Calculated properties

Formula	Space group	Case	Functional	Remark	Result	experiment
ZnInAlS4	R3m	-	revPBE	-	calculated max. energy gap near EF 1.398 eV; calculated E_LUMO − E_HOMO 1.398 eV	-
B1 hafnium mononitride	-	-	WC	doubtful: it includes the strain energy of another functional's geometry	E_f -2.13 eV per atom	formation enthalpy -88.2 kcal/mol (B1, 298 K)
phenacite-type germanium(IV) nitride	-	bismuth substituting for germanium (Bi_Ge), sublattice concentration 1/12	GGA-PBEsol	doubtful	calculated max. energy gap near EF 0.659 eV	-
Sn	-	(110) film, about 10 Å thick	GGA-PBE	-	workfunction 4.17 eV	-
MoRuN2	P63/mmc, no. 194	neutral vacant ruthenium site (Va_Ru), supercell size: 32 atoms	LDA	-	mean density of states in a window of roughly ±0.4 eV centred on EF 0.638 states/eV per atom	-
germanium	P43212, no. 96	(001) slab, 7.0-Å-thick slab passivated with hydrogen	HSE06@PBE	-	calculated bandgap 2.15 eV	-
PtNiSi2	Pmc21, no. 26	(110) slab, slab thickness = 8.8 Å	r²SCAN	-	mean density of states in a window of roughly ±0.2 eV centred on EF 0.355 states/eV per atom	-
gold	-	(111)-cut slab, about 7 Å thick, with platinum in place of the outermost gold	GGA-PBEsol	-	average nearest-neighbor distance 2.803 Å; thickness d from the bottommost to the topmost atom 4.493 Å; first-neighbor distance from a substitutional site to the film's host atoms 2.803 Å	-